Calculated properties

Boltzmann equation in r2SCAN+rVV10 gives hexagonal W₇MoSe₁₆ (P6̄m2) a r2SCAN Boltzmann-equation mean phonon linewidth relative to frequency at 300 K of 0.20 % and an average lattice thermal conductivity at 300 K (r2SCAN+rVV10) of 32.4 W/(m K).
Boltzmann equation in r2SCAN+rVV10 gives rhombohedral ScInSe₂ (R3̄m) a r2SCAN Boltzmann-equation mean phonon linewidth relative to frequency at 300 K of 17.09 %.
Boltzmann equation in r2SCAN gives Bi4MgO9 (P2/c) a r2SCAN Boltzmann-equation mean phonon linewidth relative to frequency at 300 K of 10.28 %.
Boltzmann equation in r2SCAN+rVV10 predicts that monoclinic Y₄Te₇ (C2/m) (temperature: 300) has a r2SCAN Boltzmann-equation mean phonon linewidth relative to frequency at 300 K of 10.27 %.
Boltzmann equation in r2SCAN+rVV10 predicts that tetragonal Zn₃MnS₄ (I4̄2m) (temperature: 300) has a r2SCAN Boltzmann-equation mean phonon linewidth relative to frequency at 300 K of 1.63 % and an off-diagonal share of the lattice thermal conductivity at 300 K from r2SCAN Boltzmann transport of 0.76 %.
Boltzmann equation in r2SCAN gives tetragonal Ba₂SrB₁₈ (P4/mmm) a r2SCAN Boltzmann-equation mean phonon linewidth relative to frequency at 300 K of 0.40 %.
Boltzmann equation in r2SCAN gives Na6CdCl8 (Fm-3m) a r2SCAN Boltzmann-equation mean phonon linewidth relative to frequency at 300 K of 4.57 %.
Boltzmann equation in r2SCAN+rVV10 gives rhombohedral Hg₅Te₄Se (R3m) a r2SCAN Boltzmann-equation mean phonon linewidth relative to frequency at 300 K of 14.40 %.
Boltzmann equation in r2SCAN gives cubic In₈Sb₇As (F4̄3m) a r2SCAN Boltzmann-equation mean phonon linewidth relative to frequency at 300 K of 1.10 %.
Boltzmann equation in r2SCAN+rVV10 predicts that orthorhombic Hg₃In₄S (Cmmm) has a r2SCAN Boltzmann-equation mean phonon linewidth relative to frequency at 300 K of 12.49 %.
Boltzmann equation in r2SCAN+rVV10 predicts that Tl2BeGeTe4 (I-42m) has a r2SCAN Boltzmann-equation mean phonon linewidth relative to frequency at 300 K of 11.81 %.
Boltzmann equation in r2SCAN predicts that orthorhombic PrPdH₄ (Cmcm) has a r2SCAN Boltzmann-equation mean phonon linewidth relative to frequency at 300 K of 9.90 %.
Boltzmann equation in r2SCAN predicts that orthorhombic Lu₃SbO₇ (Cmcm) has a r2SCAN Boltzmann-equation mean phonon linewidth relative to frequency at 300 K of 17.16 %.
Boltzmann equation in r2SCAN predicts that monoclinic KLaI₄ (P2/c) (temperature: 300) has a r2SCAN Boltzmann-equation mean phonon linewidth relative to frequency at 300 K of 23.00 %.
Boltzmann equation in r2SCAN predicts that monoclinic Tl₂S₃ (Cc) (temperature: 300) has a r2SCAN Boltzmann-equation mean phonon linewidth relative to frequency at 300 K of 15.60 %.
Boltzmann equation in r2SCAN gives tetragonal Ca₂LaAuF₈ (I4/mmm) a r2SCAN Boltzmann-equation mean phonon linewidth relative to frequency at 300 K of 8.80 %.
Boltzmann equation in r2SCAN+rVV10 gives trigonal BiIn₃Te₂ (P3̄m1) (temperature: 300, grain: 20) a r2SCAN Boltzmann-equation mean phonon linewidth relative to frequency at 300 K of 3.60 %.
Boltzmann equation in r2SCAN predicts that cubic Ag₆HgBr₈ (Fm3̄m) has a r2SCAN Boltzmann-equation mean phonon linewidth relative to frequency at 300 K of 22.63 %.
Boltzmann equation in r2SCAN gives monoclinic Ba₄P₂O (P2₁/c) (temperature: 300) a r2SCAN Boltzmann-equation mean phonon linewidth relative to frequency at 300 K of 66.99 %.
Boltzmann equation in r2SCAN+rVV10 gives hexagonal LiCl (P6₃mc) a r2SCAN Boltzmann-equation mean phonon linewidth relative to frequency at 300 K of 2.27 %.
Boltzmann equation in r2SCAN+rVV10 predicts that monoclinic Li₅InS₄ (P2₁/m) (temperature: 300) has a r2SCAN Boltzmann-equation mean phonon linewidth relative to frequency at 300 K of 27.94 %.
Boltzmann equation in r2SCAN+rVV10 gives rhombohedral Y₄AuTe₃ (R3̄m) (temperature: 300) a r2SCAN Boltzmann-equation mean phonon linewidth relative to frequency at 300 K of 1.49 % and an off-diagonal share of the lattice thermal conductivity at 300 K from r2SCAN Boltzmann transport of 6.64 %.
Boltzmann equation in r2SCAN gives KV3O7 (Pmmn) (temperature: 300) a r2SCAN Boltzmann-equation mean phonon linewidth relative to frequency at 300 K of 4.70 % and an off-diagonal share of the lattice thermal conductivity at 300 K from r2SCAN Boltzmann transport of 27.00 %.
Boltzmann equation in r2SCAN gives monoclinic Ca₅ZnO₆ (C2/m) a r2SCAN Boltzmann-equation mean phonon linewidth relative to frequency at 300 K of 22.36 %.